DFT results

[r2SCAN+rVV10] B2 HfNi (Pm3̄m) (remark: doubtful: it includes the strain energy of another functional's geometry): E − E(P31m) = 6.700 meV per atom